{"formula": "C-type yttrium sesquioxide", "case": "O vacancy neighboring a H interstitial defect, C1-symmetric defect with net charge +1", "xc": "PBEsol at r²SCAN's lattice", "remark": "the H fills the vacancy", "⟨d(H–Y)⟩ over 3 Y neighbors of the defect H [Å]": 2.381}